Simulation summary

Ba₄CoS₅ (No. 11) | r2SCAN | E_form: -2.0 eV atom⁻¹
silver chromium disulfide (No. 186) | r2SCAN | E_form: -0.7 eV atom⁻¹